Simulation summary

- bare NiSi(010), in the setting Pnma, whose b is the shortest axis, surface Ni atom (bonded to 4 Si, and to Cl and W of the adsorbate; 0.3 Å above the adsorbate-free surface's top heavy atom) beside reacted WCl5 (split into Cl4W (on Ni and Si) and Cl (on Si)), coverage 0.89 per nm²: PBEsol ΔSCF on r2SCAN+rVV10 geometries (remark: its lab check passed, but had no case like this; the thin slab distorts; the surface is metastable, as it has a lower form; other products may be lower) core-level Ni 2p3/2 binding-energy shift (relative to the substrate's own line) -0.67 eV
- 6-atom Ni cluster on β-Si₃N₄(101̄0) with 4.5 NH₂ and 4.5 NH per nm², lowest-energy structure found, unreacted with the surface: rev-vdW-DF2 (remark: the same calculation in r2SCAN+rVV10 missed its lab check; an atom lies within the surface; the program warned about an electronic state) binding energy per atom against free atoms (positive if bound) 3.14 eV
- aqueous process that converts H₂O₂ + Y(OH)₂(OHf(OH)₃)(H₂O) to Hf(OH)₃(OOH) + Y(OH)₃(H₂O), undissociated species, c = 1 mol/L, pure H2O as implicit solvent only: PBE0-D3(BJ)/SMD//B3LYP-D4 (remark: checked against only a few measurements) Gibbs energy of reaction at 25 °C 16.3 kJ/mol
- polar orthorhombic (Pca21) ZrO₂ with Ga on 12.5% of the cation sites and compensating vacancies on 3.12% of the O sites, film orientation (111), 0% biaxial strain, Zr₂₈Ga₄O₆₂ simulation cell, one quasi-random structure: r2SCAN+rVV10 (remark: the polar phase is strongly distorted) mean Bader charge of Ga 2.00 e, mean Bader charge of Zr 2.68 e, mean Bader charge of O -1.34 e
- W(CH₃)₆/N(CH₃)₂-covered tetragonal WSi₂(112) (Si-terminated, 3.2 N(CH₃)₂/nm²), simulation cell of 1.24 nm² in the surface plane: rev-vdW-DF2 (remark: this method missed its lab check on clean surfaces) adsorption energy (negative if bound) -0.60 eV, change in adsorption energy from the clean surface (positive if weaker) -0.01 eV
- amorphous phase of In-Ga-Zn-O with 2:1:3 cation stoichiometry, Ga atom (bonded to 4 O; to 5 O without the defect; 2.44 Å from the defect) at an O vacancy (charge +2; the missing O was bonded to 2 Ga and 2 Zn; nearest metals Ga at 2.1 Å, Zn at 2.2 Å, Zn at 2.4 Å, Ga at 2.4 Å and Zn at 3.2 Å): r2SCAN meta-GGA (remark: not checked against measurements; a learned potential made the glass; without the cell's charged background, about 0.2 eV higher per unit of positive charge; with the core hole its sign may differ) initial-state Ga 1s binding-energy shift (relative to its element's mean in the defect-free film) 0.59 eV, initial-state Ga 1s binding-energy shift (relative to the same atom without the defect) 0.41 eV
- amorphous InGaZnO4 (cooled at 3 K/ps), O atom (bonded to 1 In, 2 Ga and 1 Zn; 3.07 Å from the defect) at an O vacancy holding one H (charge -1; as H on metal; the missing O was bonded to 3 Ga; nearest metals Ga at 1.7 Å, Ga at 2.0 Å, Ga at 2.2 Å, Ga at 3.0 Å and Zn at 3.3 Å): r2SCAN meta-GGA (remark: not checked against measurements; a learned potential made the glass; metals trap two of the electrons, and in HSE06 such forms are almost never as stable as charge +1; without the cell's charged background, about 0.2 eV higher per unit of positive charge; with the core hole its sign may differ) initial-state O 1s binding-energy shift (relative to its element's mean in the defect-free film) 0.28 eV, initial-state O 1s binding-energy shift (relative to the same atom without the defect) -0.11 eV
- Ni(CO)₄* → Ni(CO)₃* + CO* on H-precovered (10.7 nm⁻²) Al/Ni-terminated NiAl(110), simulation cell of 0.94 nm² in the surface plane: optB88-vdW//rev-vdW-DF2 (remark: the same calculation in rev-vdW-DF2 missed its lab check on clean surfaces' barriers; the layer rearranges into a higher form than its reference, and a lower one may exist; the saddle has no imaginary mode on a rigid slab) activation barrier from the adsorbed reactant 0.54 eV